Calculated properties

compound & symmetry & theory & volume [Å³ per atom] \\
\hline
Mg3Co2Al7 & #15 & r2SCAN meta-GGA & 16.7 \\